Simulation summary

| crystal | space group | functional | lowest zone-center optical phonon frequency (negative if imaginary) [cm^-1] | lattice thermal conductivity (κ_xx + κ_yy + κ_zz)/3 at room temperature [W/(m K)] | phonon thermal conductivity κ_ph in the plane normal to c at room temperature [W/(m K)] | c-axis κ_lat at room temperature [W/(m K)] | directionally averaged lattice thermal conductivity at room temperature without isotope scattering [W/(m K)] |
|---|---|---|---|---|---|---|---|
| AlGaInN3 | P3m1, trigonal | PET-MAD-S 1.6+D3(BJ) (machine-learned potential) | 95.98 | 70.19 | 82.02 | 46.51 | 72.20 |